{"formula": "RuFe2Ni", "sg": "P4/mmm", "xc": "GGA-PBEsol", "net magnetization [μ_B/atom]": 1.28}
{"formula": "Fe2Co3Pt", "sg": "Cmmm", "case": "-2% biaxial strain in the (001) plane", "xc": "GGA-PBE", "net magnetization [μ_B/atom]": 1.85}
{"formula": "MgCoO2", "sg": "Cm", "case": "+1% biaxial strain in the (100) plane", "xc": "DFT-LDA", "net magnetization [μ_B/atom]": 0.00}
{"formula": "La2CoNi7Zn2", "sg": "P-6m2", "case": "+2% biaxial strain parallel to (0001)", "xc": "GGA-PBEsol", "net magnetization [μ_B/atom]": 0.15}
{"formula": "CoCrO4", "sg": "Pnma", "xc": "GGA-PBE", "net magnetization [μ_B/atom]": 0.13}
{"formula": "WMo2VS8", "sg": "P3m1", "case": "+3% biaxial strain parallel to (0001)", "xc": "PBE+D3(BJ)", "net magnetization [μ_B/atom]": 0.06}
{"formula": "TaNbTiVO8", "sg": "Cm", "xc": "GGA-PBE", "net magnetization [μ_B/atom]": 0.20}
{"formula": "VSnS4", "sg": "Cmmm", "xc": "GGA-PBEsol", "net magnetization [μ_B/atom]": 0.17}